Calculated properties

With PBEsol, we obtain for ordered Zr2Se0.5S0.5 in #12 a mixing enthalpy with respect to P63/mmc Zr2S and P63/mmc Zr2Se of 11.27 meV per atom.